Within PBE, neutral Vac_Mo in Mo₂WSi₆ (#21) (36-atom supercell, elemental reference states) (remark: doubtful: it includes the strain energy of another functional's geometry) is found to have a formation energy of 2.63 eV.